r2SCAN-L run on HgZnSeTe (space group Pmn2₁, no. 31) (remark: doubtful: it includes the strain energy of another functional's geometry) finished: formation energy from the elements = -0.39 eV per atom
HSE06 run on CaCoGa₄ (space group Pmma, no. 51), Va_Ca× center, periodic cell with 24 atoms finished: density of states within about 0.4 eV of the Fermi energy = 0.334 states/eV per atom